DFT results

LaYSe2 [R3m]
functional: r2SCAN+rVV10
interband ε2 (3 eV): 2.7
interband ε2 (5 eV): 7.2